DFT results

Task: estimate the DFT-r2SCAN result for the (100) surface of SnSiO4 (space group P-421m) (9.1 Å film).
Answer: EA 4.97 eV

Task: estimate the DFT-PBEsol result for monoclinic Al$_{2}$GaB$_{5}$N$_{8}$ (space group Pm, #6).
Answer: heat of formation -0.92 eV atom⁻¹

Q: What does PET-OMAD-S (machine-learned potential) give for a tin atom occupying a tungsten lattice site (Sn$_\text{W}$) in trigonal WNbCN (space group P3m1, #156) (1 in every 9 substituted)?
A: The substitution energy E$_{sub}$ is 4.05 eV.

Q: What does PBE+D3(BJ) give for a chlorine atom occupying a selenium lattice site (Cl$_\text{Se}$) (site 5 of 6) in trigonal Al$_{2}$Ga$_{2}$Se$_{3}$S (space group P3m1, #156) (1 in every 18 substituted) (remark: doubtful: the moment doesn't fit the electron count, so bands are partly filled on this k-mesh)?
A: The total spin magnetic moment of the cell is 0.549 μB and the largest atomic spin magnetic moment is 0.031 μB.

Task: estimate the DFT-PBE result for BaSrHfTiO6 (space group F-43m).
Answer: a-axis length 8.159 Å

Task: estimate the DFT (LDA) result for the neutral nitrogen self-interstitial (N$_\text{i}$) in willemite-II silicon nitride (space group I$\bar{4}$3d, #220) (Si-rich environment, 28 atoms per supercell) (remark: doubtful: it includes the strain energy of another functional's geometry).
Answer: E$_{f}$ 6.56 eV

Experimentally, undoped ZnGeP2 (chalcopyrite, I-42d) has a band gap of 2.2 eV (0 K, direct).
Task: estimate the LAK result for a neutral phosphorus antisite on the germanium site (P$_\text{Ge}$) in chalcopyrite ZGP (32-atom simulation cell).
Answer: calculated maximum gap around the Fermi energy 1.349 eV and calculated energy gap between occupied and unoccupied states 0.000 eV

Task: estimate the r²SCAN+rVV10 result for a neutral carbon antisite on the nitrogen site (C$_\text{N}$) in rhombohedral ZrHfCN (space group R3m, #160) (28-atom simulation cell).
Answer: density of states within about 0.4 eV of the Fermi energy 0.213 states/eV per atom

Task: estimate the DFT (LDA) result for a 2D sheet of trigonal Pt$_{3}$SSe$_{2}$Te$_{3}$ (space group P3m1, #156) (2-layer) (remark: doubtful).
Answer: work function Φ 5.30 eV

Q: What does DFT-PBE give for rhombohedral Sn$_{4}$S$_{6}$TeSe (space group R3m, #160)?
A: The directionally averaged hole effective mass (harmonic mean) is 0.947 m_e and the E$_{mix}$ (ref. Sn$_{2}$S$_{3}$Se and Sn$_{2}$S$_{3}$Te, both R$\bar{3}$m) is 3.192 meV atom⁻¹.

Q: What does PBE+D3(BJ) give for the (0 1 0) surface plane of orthorhombic SnGeO$_{4}$ (space group Cmmm, #65) (film 13.1 angstroms in thickness)?
A: The EA is 6.55 eV.

Q: What does r²SCAN+rVV10 give for the (0 0 1) surface plane of ullmannite-type PdSbSe (film 9.5 angstroms in thickness) (remark: doubtful: it includes the strain energy of another functional's geometry)?
A: The surface energy per unit area is 0.67 J m⁻².